Computed values

In the lab, ZnO (P63mc) shows a density of 5.675 g/cm³ (zincite, 298 K, theoretical, from X-ray diffraction) and a cohesive energy of 173.8 kcal/mol (atomization energy per formula unit). wurtzite ZnO [P63mc] was studied in DFT-r2SCAN, where its density equals 5.70 g/cm³, its energy above competing phases equals -968 meV/atom and its cohesive energy equals 3.77 eV/atom.
Within r2SCAN+rVV10, from the optical spectrum, orthorhombic F1 O3 Ti2 [Pnnm] is found to have a plasma energy of the free electrons of 2.57 eV.